Simulation summary

Zr₄Sb₂AsP (P3̄m1, No. 164) by r²SCAN (remark: metallic, and in good metals electrons carry most of the heat) => electronic part of the thermal conductivity at room temperature derived from the electrical resistivity via the W–F law 20 W/(m·K), B/G ratio 1.74, v_l 5.51 km s⁻¹, v_t 3.14 km s⁻¹, mean sound speed 3.49 km s⁻¹, Debye characteristic temperature 372 K, minimal lattice thermal conductivity (k_min) 0.84 W/(m·K)
WCoP₂ (P6₃/mmc, No. 194) by r²SCAN (remark: metallic, and in good metals electrons carry most of the heat) => electronic part of the thermal conductivity at room temperature derived from the electrical resistivity via the W–F law 28 W/(m·K), B/G ratio 1.68, v_l 6.52 km s⁻¹, v_t 3.75 km s⁻¹, mean sound speed 4.17 km s⁻¹, Debye characteristic temperature 526 K, minimal lattice thermal conductivity (k_min) 1.4 W/(m·K)
WAl₅ (P6₃22, No. 182) by r²SCAN (remark: metallic, and in good metals electrons carry most of the heat) => electronic part of the thermal conductivity at room temperature derived from the electrical resistivity via the W–F law 68 W/(m·K), B/G ratio 1.26, v_l 7.03 km s⁻¹, v_t 4.36 km s⁻¹, mean sound speed 4.81 km s⁻¹, Debye characteristic temperature 579 K, minimal lattice thermal conductivity (k_min) 1.4 W/(m·K)
Pd₄Zn₂GaSn (P4/mmm, No. 123) by r²SCAN (remark: metallic, and in good metals electrons carry most of the heat) => PBEsol Wiedemann-Franz electronic thermal conductivity κ_el at room temperature 44 W/(m·K), B/G ratio 4.49, v_l 4.39 km s⁻¹, v_t 1.82 km s⁻¹, mean sound speed 2.06 km s⁻¹, Debye characteristic temperature 248 K, minimal lattice thermal conductivity (k_min) 0.73 W/(m·K)
MoRu₄Al₃ (P4/mmm, No. 123) by r²SCAN (remark: metallic, and in good metals electrons carry most of the heat) => electronic part of the thermal conductivity at room temperature derived from the electrical resistivity via the W–F law 67 W/(m·K), B/G ratio 1.96, v_l 6.82 km s⁻¹, v_t 3.76 km s⁻¹, mean sound speed 4.19 km s⁻¹, Debye characteristic temperature 522 K, minimal lattice thermal conductivity (k_min) 1.4 W/(m·K)
Ti4SiC2Sb (P-6m2) by r²SCAN (remark: metallic, and in good metals electrons carry most of the heat) => electronic part of the thermal conductivity at room temperature derived from the electrical resistivity via the W–F law 35 W/(m·K), B/G ratio 1.64, v_l 7.26 km s⁻¹, v_t 4.21 km s⁻¹, mean sound speed 4.67 km s⁻¹, Debye characteristic temperature 579 K, minimal lattice thermal conductivity (k_min) 1.5 W/(m·K)
Mo₃Al₂Si₄ (C2, No. 5) by r²SCAN (remark: metallic, and in good metals electrons carry most of the heat) => electronic part of the thermal conductivity at room temperature derived from the electrical resistivity via the W–F law 13 W/(m·K), B/G ratio 1.35, v_l 8.10 km s⁻¹, v_t 4.94 km s⁻¹, mean sound speed 5.46 km s⁻¹, Debye characteristic temperature 676 K, minimal lattice thermal conductivity (k_min) 1.7 W/(m·K)
NbPd₃Zn₂ (P4/mmm, No. 123) by r²SCAN (remark: metallic, and in good metals electrons carry most of the heat) => electronic part of the thermal conductivity at room temperature derived from the electrical resistivity via the W–F law 48 W/(m·K), B/G ratio 2.57, v_l 5.11 km s⁻¹, v_t 2.59 km s⁻¹, mean sound speed 2.90 km s⁻¹, Debye characteristic temperature 353 K, minimal lattice thermal conductivity (k_min) 0.96 W/(m·K)
Ti₂CP (P6₃/mmc, No. 194) by r²SCAN (remark: metallic, and in good metals electrons carry most of the heat) => electronic part of the thermal conductivity at room temperature derived from the electrical resistivity via the W–F law 23 W/(m·K), B/G ratio 1.54, v_l 8.91 km s⁻¹, v_t 5.25 km s⁻¹, mean sound speed 5.82 km s⁻¹, Debye characteristic temperature 744 K, minimal lattice thermal conductivity (k_min) 2.0 W/(m·K)
Pd₆GeSi₂ (P6̄2m, No. 189) by r²SCAN (remark: metallic, and in good metals electrons carry most of the heat) => PBEsol Wiedemann-Franz electronic thermal conductivity κ_el at room temperature 32 W/(m·K), B/G ratio 4.27, v_l 4.92 km s⁻¹, v_t 2.08 km s⁻¹, mean sound speed 2.35 km s⁻¹, Debye characteristic temperature 287 K, minimal lattice thermal conductivity (k_min) 0.85 W/(m·K)
Fe₆Ga₂B (P6̄2m, No. 189) by r²SCAN (remark: metallic, and in good metals electrons carry most of the heat) => PBEsol Wiedemann-Franz electronic thermal conductivity κ_el at room temperature 35 W/(m·K), B/G ratio 2.05, v_l 5.86 km s⁻¹, v_t 3.19 km s⁻¹, mean sound speed 3.55 km s⁻¹, Debye characteristic temperature 467 K, minimal lattice thermal conductivity (k_min) 1.3 W/(m·K)
ScZrRuCu (P4mm, No. 99) by r²SCAN (remark: metallic, and in good metals electrons carry most of the heat) => electronic part of the thermal conductivity at room temperature derived from the electrical resistivity via the W–F law 25 W/(m·K), B/G ratio 2.36, v_l 5.29 km s⁻¹, v_t 2.75 km s⁻¹, mean sound speed 3.08 km s⁻¹, Debye characteristic temperature 356 K, minimal lattice thermal conductivity (k_min) 0.90 W/(m·K)
Nb₃Pd (Cmmm, No. 65) by r²SCAN (remark: metallic, and in good metals electrons carry most of the heat) => electronic part of the thermal conductivity at room temperature derived from the electrical resistivity via the W–F law 38 W/(m·K), B/G ratio 3.13, v_l 5.34 km s⁻¹, v_t 2.53 km s⁻¹, mean sound speed 2.85 km s⁻¹, Debye characteristic temperature 329 K, minimal lattice thermal conductivity (k_min) 0.87 W/(m·K)
Sc4RuIr3 (I4/mmm) by r²SCAN (remark: metallic, and in good metals electrons carry most of the heat) => electronic part of the thermal conductivity at room temperature derived from the electrical resistivity via the W–F law 230 W/(m·K), B/G ratio 2.03, v_l 5.17 km s⁻¹, v_t 2.82 km s⁻¹, mean sound speed 3.14 km s⁻¹, Debye characteristic temperature 368 K, minimal lattice thermal conductivity (k_min) 0.93 W/(m·K)
Ta₃W (Immm, No. 71) by r²SCAN (remark: metallic, and in good metals electrons carry most of the heat) => electronic part of the thermal conductivity at room temperature derived from the electrical resistivity via the W–F law 61 W/(m·K), B/G ratio 2.84, v_l 4.39 km s⁻¹, v_t 2.15 km s⁻¹, mean sound speed 2.41 km s⁻¹, Debye characteristic temperature 277 K, minimal lattice thermal conductivity (k_min) 0.72 W/(m·K)
BaMg₆Al₂ (P4/mmm, No. 123) by r²SCAN (remark: metallic, and in good metals electrons carry most of the heat) => electronic part of the thermal conductivity at room temperature derived from the electrical resistivity via the W–F law 57 W/(m·K), B/G ratio 1.51, v_l 5.44 km s⁻¹, v_t 3.22 km s⁻¹, mean sound speed 3.57 km s⁻¹, Debye characteristic temperature 363 K, minimal lattice thermal conductivity (k_min) 0.77 W/(m·K)